ordered Na₀.₅Li₀.₅Ge₂N₃ (space group Cm, #8) by PET-OMat-S (machine-learned potential) -> alloy formation enthalpy from the Cmc21 parent compounds LiGe₂N₃ and NaGe₂N₃ 10.16 meV/atom